{"compound": "the reaction cyclo[C(CH2CH3)CH2CH2CH2CH]* → cyclo[C(CH2CH3)CH2CH2CHCH]* + H* on Ru(10-11)", "method": "rev-vdW-DF2", "C-H separation at the saddle point for the dissociating bond [angstrom]": 1.48, "TS imaginary mode frequency with a frozen slab (absolute value) [cm^-1]": 831, "net charge on the adsorbate at the saddle point (Bader partitioning) [e]": -0.30, "ΔE_ZPE‡ for the forward reaction [eV]": -0.12}